- amorphous In-Ga oxide (In:Ga = 1:2), O atom (bonded to 1 In and 2 Ga; 2.97 Å from the defect) at interstitial H (charge +1; as a hydroxyl; nearest metals Ga at 2.4 Å, Ga at 2.4 Å, Ga at 3.0 Å, Ga at 3.1 Å and In at 3.4 Å): r2SCAN (remark: such values missed their lab check; a learned potential made the glass) ¹⁷O NMR quadrupolar coupling parameter C_Q 4.57 MHz, electric field gradient asymmetry parameter 0.80
- amorphous In-Ga-Zn oxide (In:Ga:Zn = 1:4:1), O atom (neighbours Ga at 1.87 Å (which has 3 O), Zn at 2.08 Å (4 O), In at 2.17 Å (5 O), Ga at 2.29 Å (5 O); 2.87 Å from the defect) at an O vacancy holding two H (charge 0; as two H on metals; the missing O was bonded to 3 Ga; nearest metals Ga at 2.1 Å, Ga at 2.3 Å, Ga at 2.9 Å, Zn at 3.0 Å and Ga at 3.2 Å): HSE06 on r2SCAN geometries (remark: such values missed their lab check; a learned potential made the glass; includes a lasting rearrangement of the glass) ¹⁷O NMR quadrupolar coupling parameter C_Q 2.98 MHz, electric field gradient asymmetry parameter 0.37
- a-InGaZnO (In:Ga:Zn = 2:3:1), O atom (of a hydroxyl; neighbours Ga at 2.05 Å (which has 6 O), Ga at 2.12 Å (5 O), In at 2.25 Å (5 O); H at 0.972 Å; 0.97 Å from the defect) at an O vacancy holding two H (charge +2; as one H on metal and a hydroxyl; the missing O was bonded to 2 In and 2 Ga; nearest metals Ga at 1.9 Å, Ga at 2.4 Å, In at 2.5 Å, In at 3.0 Å and In at 3.4 Å): r2SCAN (remark: such values missed their lab check; a learned potential made the glass) ¹⁷O NMR quadrupolar coupling parameter C_Q -5.23 MHz, electric field gradient asymmetry parameter 0.57
- a-InGaZnO (In:Ga:Zn = 3:1:1), O atom (neighbours Ga at 1.85 Å (which has 4 O), In at 2.11 Å (6 O), In at 2.19 Å (4 O); 2.78 Å from the defect) at interstitial H (charge -1; as H on metal; nearest metals In at 1.8 Å, In at 1.9 Å, In at 3.1 Å, In at 3.3 Å and Ga at 3.4 Å): LAK on r2SCAN geometries (remark: such values missed their lab check; a learned potential made the glass; usually not the lowest form at this charge) ¹⁷O NMR quadrupolar coupling parameter C_Q -4.19 MHz, electric field gradient asymmetry parameter 0.83
- amorphous In-Ga-Zn oxide (In:Ga:Zn = 3:2:1), O atom (bonded to 2 In and 2 Ga; 2.48 Å from the defect) at an O vacancy holding one H (charge +1; as H on metal; the missing O was bonded to 3 In and 1 Ga; nearest metals In at 2.1 Å, In at 2.3 Å, In at 2.3 Å, Ga at 2.4 Å and Ga at 3.7 Å): r2SCAN (remark: such values missed their lab check; a learned potential made the glass; the sign means little, as η is near 1) ¹⁷O NMR quadrupolar coupling parameter C_Q 3.30 MHz, electric field gradient asymmetry parameter 0.99
- amorphous In-Zn oxide (In:Zn = 1:5), O atom (bonded to 1 In and 3 Zn; 3.76 Å from the defect) at interstitial H (charge -1; as a hydroxyl; nearest metals Zn at 2.3 Å, Zn at 2.3 Å, Zn at 2.5 Å, Zn at 2.5 Å and In at 2.6 Å): LAK on r2SCAN geometries (remark: such values missed their lab check; a learned potential made the glass; it may ionize in a larger cell; metals trap two of the electrons, and in HSE06 such forms are almost never as stable as charge +1) ¹⁷O NMR quadrupolar coupling parameter C_Q -3.10 MHz
- a-GaZnO (Ga:Zn = 1:5), O atom (bonded to 4 Zn at 1.96 to 2.03 Å) (the 3rd highest in coupling of 3 such), non-defective cell, melt-quench realization 7: LAK on r2SCAN geometries (remark: such values missed their lab check; a learned potential made the glass) ¹⁷O NMR quadrupolar coupling parameter C_Q -2.45 MHz
- a-GaZnO (Ga:Zn = 1:1), O atom (bonded to 1 Ga and 2 Zn at 1.84 to 2.07 Å), non-defective cell, melt-quench realization 7: LAK on r2SCAN geometries (remark: such values missed their lab check; a learned potential made the glass) ¹⁷O NMR quadrupolar coupling parameter C_Q 3.93 MHz
- a-InGaZnO (In:Ga:Zn = 2:1:3), O atom (bonded to 2 In and 2 Zn; 2.83 Å from the defect) at an O vacancy (charge +2; the missing O was bonded to 2 In and 1 Zn; nearest metals Zn at 2.3 Å, In at 2.3 Å, In at 2.8 Å, In at 3.1 Å and In at 3.2 Å): LAK on r2SCAN geometries (remark: such values missed their lab check; a learned potential made the glass) ¹⁷O NMR quadrupolar coupling parameter C_Q 3.93 MHz
- a-GaZnO (Ga:Zn = 5:1), O atom (bonded to 3 Ga; 3.75 Å from the defect) at an O vacancy (charge +2; the missing O was bonded to 4 Ga; nearest metals Ga at 2.0 Å, Ga at 2.1 Å, Ga at 2.3 Å, Ga at 2.4 Å and Ga at 3.6 Å): HSE06 on r2SCAN geometries (remark: such values missed their lab check; a learned potential made the glass) ¹⁷O NMR quadrupolar coupling parameter C_Q 5.35 MHz
- amorphous In-Ga-Zn oxide (In:Ga:Zn = 1:2:1), O atom (bonded to 3 Ga and 1 Zn; 3.45 Å from the defect) at an O vacancy with one H 2.4 Å away (charge -1; as H on metal; the missing O was bonded to 3 Ga; the metals nearest to the vacant site are Ga at 1.4 Å, Zn at 2.0 Å, Ga at 2.3 Å, Zn at 3.0 Å and Ga at 3.2 Å): LAK on r2SCAN geometries (remark: such values missed their lab check; a learned potential made the glass; metals trap two of the electrons, and in HSE06 such forms are almost never as stable as charge +1; the sign means little, as η is near 1) ¹⁷O NMR quadrupolar coupling parameter C_Q -2.12 MHz
- amorphous In-Zn oxide (In:Zn = 1:3), O atom (bonded to 1 In and 3 Zn at 1.91 to 2.13 Å), defect-free, quenched sample 7: LAK on r2SCAN geometries (remark: such values missed their lab check; a learned potential made the glass; the sign means little, as η is near 1) ¹⁷O NMR quadrupolar coupling parameter C_Q -1.89 MHz
- a-InZnO (In:Zn = 1:2), O atom (bonded to 1 In and 3 Zn; 3.02 Å from the defect) at interstitial H (charge -1; as H on metal; nearest metals Zn at 1.6 Å, Zn at 1.7 Å, Zn at 3.2 Å, Zn at 3.2 Å and Zn at 3.2 Å): HSE06 on r2SCAN geometries (remark: such values missed their lab check; a learned potential made the glass; usually not the lowest form at this charge) ¹⁷O NMR quadrupolar coupling parameter C_Q -2.26 MHz
- a-InGaZnO (In:Ga:Zn = 1:3:6), O atom (bonded to 2 In and 2 Zn at 1.97 to 2.12 Å), non-defective cell, melt-quench realization 6: r2SCAN with semicore states (remark: such values missed their lab check; a learned potential made the glass) ¹⁷O NMR quadrupolar coupling parameter C_Q -2.76 MHz
- a-InGaO (In:Ga = 2:1), O atom (bonded to 2 In and 1 Ga; 3.39 Å from the defect) at an O vacancy with one H 4.4 Å away (charge +1; as H on metal; the missing O was bonded to 1 In and 2 Ga; the metals nearest to the vacant site are Ga at 2.1 Å, Ga at 2.5 Å, In at 2.7 Å, In at 3.1 Å and Ga at 3.2 Å): r2SCAN (remark: such values missed their lab check; a learned potential made the glass) ¹⁷O NMR quadrupolar coupling parameter C_Q 5.40 MHz, electric field gradient asymmetry parameter 0.52
- amorphous In-Ga-Zn oxide (In:Ga:Zn = 5:1:3), O atom (bonded to 1 In and 3 Zn; 3.14 Å from the defect) at interstitial H (charge -1; as H on metal; nearest metals Zn at 1.7 Å, In at 1.9 Å, Zn at 2.5 Å, Ga at 2.9 Å and In at 3.2 Å): LAK on r2SCAN geometries (remark: such values missed their lab check; a learned potential made the glass; usually not the lowest form at this charge) ¹⁷O NMR quadrupolar coupling parameter C_Q 2.09 MHz
- amorphous InGaZnO4 (cooled at 270 K/ps), O atom (bonded to 1 In, 1 Ga and 2 Zn; 3.13 Å from the defect) at an O vacancy with one H 4.0 Å away (charge +1; as H on metal; the missing O was bonded to 1 In and 2 Zn; the metals nearest to the vacant site are Zn at 1.8 Å, In at 2.2 Å, Zn at 2.3 Å, In at 2.8 Å and Ga at 3.1 Å): HSE06 on r2SCAN geometries (remark: such values missed their lab check; a learned potential made the glass; includes a lasting rearrangement of the glass) ¹⁷O NMR quadrupolar coupling parameter C_Q 4.03 MHz
- amorphous Ga2O3, O atom (bonded to 3 Ga at 1.79 to 1.98 Å), defect-free, quenched sample 6: r2SCAN with semicore states (remark: such values missed their lab check; a learned potential made the glass) ¹⁷O NMR quadrupolar coupling parameter C_Q 5.10 MHz
- a-InZnO (In:Zn = 2:1), O atom (bonded to 2 In and 2 Zn; 3.05 Å from the defect) at interstitial H (charge -1; as H on metal; nearest metals In at 1.9 Å, In at 1.9 Å, In at 2.5 Å, In at 3.1 Å and In at 3.4 Å): r2SCAN (remark: such values missed their lab check; a learned potential made the glass; the structure isn't a minimum in HSE06; usually not the lowest form at this charge; includes a lasting rearrangement of the glass; the sign means little, as η is near 1) ¹⁷O NMR quadrupolar coupling parameter C_Q 1.49 MHz, electric field gradient asymmetry parameter 0.99
- amorphous In-Ga-Zn oxide (In:Ga:Zn = 1:1:4), O atom (bonded to 1 Ga and 2 Zn; 3.01 Å from the defect) at an O vacancy holding one H (charge +1; as H on metal; the missing O was bonded to 1 In and 2 Zn; nearest metals Zn at 1.7 Å, Zn at 1.7 Å, Zn at 2.8 Å, In at 3.0 Å and In at 3.3 Å): HSE06 on r2SCAN geometries (remark: such values missed their lab check; a learned potential made the glass; includes a lasting rearrangement of the glass) ¹⁷O NMR quadrupolar coupling parameter C_Q 4.89 MHz
- a-InGaZnO (In:Ga:Zn = 2:1:1), O atom (bonded to 1 Ga and 3 Zn; 3.59 Å from the defect) at interstitial H (charge -1; as a hydroxyl; nearest metals Zn at 2.6 Å, Ga at 2.7 Å, In at 2.7 Å, In at 2.7 Å and Zn at 3.1 Å): r2SCAN (remark: such values missed their lab check; a learned potential made the glass; it may ionize in a larger cell; metals trap two of the electrons, and in HSE06 such forms are almost never as stable as charge +1) ¹⁷O NMR quadrupolar coupling parameter C_Q -2.26 MHz, electric field gradient asymmetry parameter 0.21
- amorphous In-Zn oxide (In:Zn = 1:1), O atom (bonded to 3 In and 1 Zn; 3.25 Å from the defect) at interstitial H (charge -1; as a hydroxyl; nearest metals In at 2.6 Å, Zn at 2.6 Å, In at 2.6 Å, In at 2.9 Å and Zn at 2.9 Å): LAK on r2SCAN geometries (remark: such values missed their lab check; a learned potential made the glass; metals trap two of the electrons, and in HSE06 such forms are almost never as stable as charge +1; includes a lasting rearrangement of the glass) ¹⁷O NMR quadrupolar coupling parameter C_Q 2.99 MHz
- In₂O₃ with an amorphous structure, O atom (bonded to 3 In at 2.00 to 2.11 Å), non-defective cell, melt-quench realization 7: LAK on r2SCAN geometries (remark: such values missed their lab check; a learned potential made the glass) ¹⁷O NMR quadrupolar coupling parameter C_Q 4.77 MHz
- amorphous In-Ga-Zn oxide (In:Ga:Zn = 1:3:2), O atom (bonded to 2 Ga and 2 Zn at 1.86 to 2.18 Å), defect-free, quenched sample 6: r2SCAN with semicore states (remark: such values missed their lab check; a learned potential made the glass) ¹⁷O NMR quadrupolar coupling parameter C_Q -2.80 MHz